First-principles data

Calculations on a Co substitutional on Ga (Co_{Ga}) in GaAl₂P₃ (space group Cc) with r²SCAN, against HSE06's band edges yield an EC − ED of 1.73 eV, an acceptor transition level relative to the valence band maximum of 0.56 eV and a depth ΔE of the deepest defect level from the closer of Ec and Ev of 0.56 eV.
Calculations on interstitial F in Ca6Si2O (space group P21/c) with a hydrogen-like model (on r²SCAN's band mass) (remark: a hydrogen-like estimate) yield an EC − ED of 0.01 eV and a depth ΔE of the deepest defect level from the closer of Ec and Ev of 0.01 eV.